At the ωB97M(2) with measured sublimation enthalpies level, the reaction CoCp2(g) + CH3OH(g) → Co(s) + 2 CpH(g) + HCHO(g) (remark: the same calculation in ωB97M-V missed its lab check) shows a reaction enthalpy at 298 K of 1.94 eV. At the r2SCAN on HSE06 geometries level, N_O-W_Hf in hafnium zirconate in No. 7 (polar orthorhombic phase, Hf and Zr in alternate (001) planes, charge 0, spin 1/2, on the O site with 2 Hf and 1 Zr at a mean 2.11 Å, about C1 symmetry, nucleus: N with 1 W at 1.77 Å, 1 Hf at 2.26 Å and 1 Zr at 2.33 Å, part of the defect, 1.77 Å from the atom with the most spin) (remark: in a test radical the isotropic part was over 25% off the all-electron value) shows an isotropic hyperfine parameter A_iso of ¹⁴N of -4.23 MHz and a nitrogen-14 anisotropic hyperfine parameter (A∥ − a)/2 of 1.40 MHz. According to r2SCAN+rVV10, OH adsorbed on bare Nb(110) (coverage 0.81 per nm², intact) has a surface deformation energy of 0.09 eV, a deformation energy of the adsorbate of 0.01 eV, an interaction energy of adsorbate and substrate frozen in their adsorbed geometries of -5.30 eV, a non-local dispersion part of the adsorption energy of -0.13 eV, an adsorption ΔZPE of 0.13 eV and a harmonic wavenumber of the highest-frequency adsorbate mode of 3775 1/cm. At the HSE06 on r2SCAN geometries level, MgZnO2 (Pmc2₁) with 12.5% Zr substitution for Mg (2.6×10²¹ cm⁻³) (long-range-ordered alloy, q = 0 dopant with periodic images, r2SCAN lattice of the undoped host, site point group m, no SOC) (remark: not checked against measurements; the host is distorted throughout the cell; another form is close in energy, and other methods may prefer it) shows a calculated gap between occupied and unoccupied bands of the doped supercell at the sampled k-points of 1.536 eV. At the optB88-vdW//rev-vdW-DF2 level, HF on Si-terminated Mo3Si(110) with 8.9 F atoms per nm² preadsorbed (A = 1.35 nm²) (remark: the same calculation in rev-vdW-DF2 missed its lab check on clean surfaces; the surface itself rearranges; it binds differently on the clean surface) shows a change in adsorption energy relative to the clean surface (positive = weaker binding) of -0.66 eV. According to rev-vdW-DF2//r2SCAN+rVV10, initially unpassivated ZrN(100) with fluorine adsorbed to an areal density of 1.2 atoms/nm² (cell area 0.84 nm²) has a φ of 3.39 eV and a work-function difference, modified minus unmodified surface of 0.67 eV. At the RPBE//rev-vdW-DF2 level, HCOOH on Rh(111) with 1.3 hfac nm⁻² preadsorbed (1.57 nm² cell, hfac: hexafluoroacetylacetonate) (remark: the same calculation in rev-vdW-DF2 missed its lab check on clean surfaces) shows an adsorption energy, with more negative values meaning stronger binding of -0.04 eV. At the RPBE//rev-vdW-DF2 level, the reaction SiH3N(CH3)2* → N(CH3)2* + SiH3* on Ru/Si-terminated CsCl-type RuSi(110) precovered with 4.1 N(CH3)2 per nm² (A = 0.97 nm²) (remark: the saddle has no imaginary mode on a rigid slab; the surface itself rearranges; the layer rearranges into a higher form than its reference, and a lower one may exist; further bonds break past the saddle) shows a transition-state energy referenced to the vapor-phase reactant of 3.00 eV and a change in apparent activation energy relative to the clean surface, both measured from the gas phase of 2.77 eV. At the r2SCAN+rVV10 level, a free-standing (101) film of 8 cation layers cut from polar orthorhombic (Pca21) HfO2 (polar axis c, with 4 H2O taken up on each face per 36 Å² cell) (remark: the same calculation in HSE06 missed its lab check; it may have no barrier to the lower form; some molecules are loosely bound and turn easily; sensitive to the arrangement of H; only metastable; the k-mesh can miss a band edge) shows an ionisation energy I from bulk Ev at the surface with negative bound charge of 6.85 eV. According to PBEsol on HSE06 geometries, an O vacancy (charge +2; 3.7 Å into the amorphous HfO2 from the interface; nearest its centre are O at 0.6 Å, Hf at 1.9 Å and Hf at 2.1 Å) in a stack of a-HfO2-coated a-InGaZn4O7 (remark: atoms' shifts narrowly missed their lab check; one small model of the interface; includes a wider rearrangement of the stack; atoms move off their sites; the defect has rebonded away from its first site) has an initial-state contribution to the defect-induced O 1s binding-energy shift of an atom 0.6 Å from the defect's center of 0.74 eV, an initial-state contribution to the defect-induced Hf 4f binding-energy shift of an atom 1.9 Å from the defect's center of 0.41 eV, an initial-state contribution to the defect-induced Hf 4f binding-energy shift of an atom 2.1 Å from the defect's center of 0.10 eV, an initial-state contribution to the defect-induced O 1s binding-energy shift of an atom 2.3 Å from the defect's center of 0.22 eV, an initial-state contribution to the defect-induced Hf 4f binding-energy shift of an atom 2.4 Å from the defect's center of 0.22 eV and an initial-state contribution to the defect-induced O 1s binding-energy shift of an atom 2.5 Å from the defect's center of 0.48 eV. According to PBEsol + non-self-consistent spin-orbit coupling on rescaled r2SCAN geometries, a free-standing 0.58 nm diameter [110] nanowire of triniobium aluminide in No. 223 (11-atom Al3Nb8 repeat unit, axial transport at 300 K) (remark: not checked against measurements; partly reconstructed from the ideal cut; functionals differ widely on its moments; very sensitive to the Fermi level; run without spin, though it may be magnetic) has a ballistic conductance Gb with EF shifted by -0.2 eV of 0.926 G₀, a ballistic conductance Gb with EF shifted by -0.1 eV of 0.565 G₀, a ballistic conductance Gb with EF shifted by +0.1 eV of 1.13 G₀ and a ballistic conductance Gb with EF shifted by +0.2 eV of 1.05 G₀. At the r2SCAN on HSE06 geometries level, C_O-Hf_Al in corundum (aluminum(III) oxide) (charge 0, spin 1/2, about C1 symmetry, nucleus: Al with 5 O at 1.87 to 2.06 Å and 1 C at 1.91 Å, 1.91 Å from the atom with the most spin) (remark: the isotropic part lacks core polarization) shows an isotropic component of the aluminum-27 hyperfine interaction of -38.7 MHz and a ²⁷Al dipolar hyperfine coupling b (A∥ = a_iso + 2b) of -0.35 MHz. At the ωB97X-D3(BJ) level, the gas-phase abstraction Mo((CH3)3CN)2(N(CH3)2)2 + OH → Mo((CH3)3CN)2(CH3NCH2)(N(CH3)2) + H2O shows a R_C–H (reacting bond in reactant 1) of 1.10 Å, a Mayer bond order of the reacting C-H bond in the first reactant of 0.95, a net charge on the Mo atom in reactant 1 by Hirshfeld partitioning of 0.76 e and a q(C) at the reaction center of reactant 1 (Hirshfeld) of -0.07 e. At the TASK on r2SCAN+rVV10 geometries level, an orthorhombic (Pca2_1) Hf0.5Zr0.5O2(111) ferroelectric capacitor with Ru(0001) electrodes at zero bias (6 cation planes thick, ordered alloy, hcp Ru strained to fit the film, abrupt single-domain model, polarization counted from cubic fluorite, with Mo in place of the metal of the electrode's first plane at its top interface) (remark: not checked against measurements; such voltages were far off in lab checks, mostly with the wrong sign) shows a built-in potential at zero displacement field (top minus bottom electron barrier) of -0.70 V. At the RPBE level, the Ni atom at the [1-100]-axis symmetric tilt grain boundary on the (11-24) plane of hcp Ru (area per solute atom of 0.65 nm²) (remark: the same calculation in r2SCAN missed its lab check) shows a min E_seg vs. substitutional solute in bulk Ru (E_seg < 0: segregation favored) of -0.34 eV. At the PBEsol + Kubo-Greenwood level, randomly placed Pt atoms on Mo sites in molybdenum in No. 229 (N_defects/N_sites = 12.0/100, static ions, directional average) shows a residual electrical resistivity of 55.0 μΩ cm and a residual electrical resistivity normalized by defect concentration of 4.6 μΩ cm per % of sites.